PET-OMAD-S+D3(BJ) (machine-learned potential) predicts that Al2SnIBr5 [P1, triclinic] has a formation energy of -1.03 eV/atom.
r²SCAN+SOC gives a hafnium substitutional on scandium (site 1 of 3) in MgSc3Pt2 [Pmc21, orthorhombic] (1 in 12) an average DOS within approximately ±0.4 eV of the Fermi level of 0.716 states/eV per atom.
HSE06 hybrid DFT gives the (001) surface of BaAsF [Cmcm] (8.7 Å film) (remark: doubtful: this k-mesh is coarse for a metal) a WF of 3.04 eV.
DFT-LDA predicts that a tellurium substitutional on iodine (next to 2 Cd) in ordered Cd0.5Zn0.5I2 [P-4m2, tetragonal] (1 in 16) (remark: doubtful) has a total spin magnetic moment of the cell of 0.302 μ_B and a largest on-site spin moment of 0.193 μ_B.
SevenNet-0 (machine-learned potential) gives a (110)-oriented surface of TiVCrMn [P4mm, tetragonal] (8.2 Å film) a surface energy of 2.47 J/m².
PET-OMat-S+D3(BJ) (machine-learned potential) gives Mg2ZnN2 [I4/mmm] a mean atomic volume of 11.8 Å³ per atom.
r²SCAN+D3(BJ) gives a neutral sulfur-on-tellurium antisite (site 1 of 3) in CdZn3STe3 [Pm, monoclinic] (32-atom cell) a calculated largest spacing between adjacent energy levels near the Fermi level of 1.295 eV and a calculated highest occupied to lowest unoccupied eigenvalue gap of 1.295 eV.
HSE06 hybrid DFT gives a titanium substitutional on hafnium (15-fold site) in Hf5AlSn2 [C2/c, monoclinic] (1 in 20) a substitution energy of 0.30 eV.
vdW-DF3-opt1 gives a neutral nitrogen interstitial defect in Ti3Mo2Al [P4/mmm, tetragonal] (24-atom cell) an average DOS within approximately ±0.4 eV of the Fermi level of 0.924 states/eV per atom.
HSE06 hybrid DFT gives a (100)-oriented surface of TbOCl (terbium oxychloride) [P4/nmm, tetragonal] (3.9 Å film) (remark: doubtful: it includes the strain energy of another functional's geometry) a surface energy of 0.06 J/m².
HSE06 hybrid DFT gives the (0001) surface of BiF3 [P-3c1] (10.7 Å film) an electron affinity χ of 3.02 eV.
r²SCAN+SOC gives the (10-10) surface of Sc3IrRh2Sn3 [P-62m] (12.8 Å film) (remark: doubtful: it includes the strain energy of another functional's geometry) a surface energy of 1.46 J/m².
rMS-RPBEl predicts that a bismuth substitutional on tin in a sheet of SnTeS4 (1 in 12) (remark: doubtful: it includes the strain energy of another functional's geometry) has a substitution energy of 0.98 eV.
SevenNet-0 (machine-learned potential) predicts that a ruthenium substitutional on iron in Mn3FeAl4 [P4/mmm, tetragonal] (1 in 4) has a substitution energy of -0.55 eV.
r²SCAN+SOC predicts that an arsenic substitutional on silicon in Ir2Si [Pnma, orthorhombic] (1 in 8) has an average DOS within approximately ±0.4 eV of the Fermi level of 0.488 states/eV per atom.
GGA-PBEsol gives a (11-20)-oriented surface of Ba2Rh [P-3m1, trigonal] (6.6 Å film) a surface energy of 0.43 J/m².